Computed values

Formula  Space group  Functional  Remark  Bulk modulus [GPa]
Mg2Cd2SeTe3  Pm  PET-MAD-S 1.6 (machine-learned potential)  -  39
Co4Ni3Pt3  Cmmm  DFT (PBEsol)  doubtful: it relaxed to a cell whose proportions differ from the given one's by over 8%  244
In5Ga3Se5S3  Cm  PET-OMat-S+D3(BJ) (machine-learned potential)  -  29
SrMgPt2Si2  P-3m1  PET-OMAD-S (machine-learned potential)  -  93
LaTlInBiSe4  P2/m  PET-OMat-S (machine-learned potential)  -  34
BaMgAg  P4/nmm  DFT (PBEsol)  -  25
WTiO4  I-4m2  DFT (PBEsol)  -  196
CaMgCu  Pbcm  r2SCAN meta-GGA  -  41
Pd4Ni2Ge2Si  Amm2  PET-OMat-S (machine-learned potential)  -  163
Ni2CuAl  Pmmm  DFT (PBEsol)  -  184
MnPt2Al  P4/mmm  r2SCAN meta-GGA  not the ground state  189
Pt5PdZn4  P4/mmm  PET-OMat-S (machine-learned potential)  -  176